Computed values

| Compound | Case | Method | Si-Si Wiberg bond order (bond to the leaving group) | Intrinsic atomic orbital charge on the central Si [e] | Intrinsic atomic orbital charge on the leaving Si [e] |
|---|---|---|---|---|---|
| the first transition state in the aqueous oxidation of the Si-Si bond of SiH2(NH2)-SiH3 (a cluster model of silicon-rich nitride) by HO2⁻ | 3 further explicit waters, etchant at 1 mol/L, multistep oxidation; at this point: Si-O forms | ωB97M-V/SMD//B3LYP-D4 | 0.97 | 0.74 | 0.41 |